DFT results

W_Ga with added H near the a-SiO2/a-InGaZnO4 interface, 2.7 Å deep in a-InGaZnO4, measured from interface 1 by r²SCAN (remark: one site in one model; one charge is only metastable; the glass itself may hold the carrier; the passivant doesn't stay bonded at the defect; includes a wider rearrangement of the stack; an unsure charge correction; its depth differs with its charge; the same calculation in HSE06 missed its lab check) -> E_t − E_v (+4/+2), a-InGaZnO4 2.26 eV, E_t − E_v (+4/+1), a-InGaZnO4 2.18 eV